First-principles data

tetragonal Ba2Nb5O9 [P4/mmm, tetragonal] / phonons alone in r2SCAN, at 300 K / conduction-electron mean free path at 300 K calculated with r2SCAN plus any correction for spin-orbit interaction: 14.1 nm / intrinsic (phonon-limited) resistivity ρ at 300 K: 23.87 μΩ cm
orthorhombic In4PtY [Cmcm, orthorhombic] / the Boltzmann equation for a metal (on r2SCAN's electron-phonon coupling, with PBEsol's spin-orbit correction) / conduction-electron mean free path at 300 K calculated with r2SCAN plus any correction for spin-orbit interaction: 10.3 nm / phonon contribution to the electrical resistivity at 300 K at the r2SCAN level, with any spin-orbit coupling (SOC) correction included: 25.81 μΩ cm / line resistivity at 8 nm linewidth and 300 K (square cross-section, r2SCAN with any spin-orbit coupling correction): 32.1 μΩ cm / electron transport relaxation time τtr at 300 K (Drude model, r2SCAN, incl. any SOC correction): 12.4 fs / resistivity anisotropy ρ_max/ρ_min: 2.65 / phonon contribution to the resistivity at T = 300 K along the best-conducting axis: 16.42 μΩ cm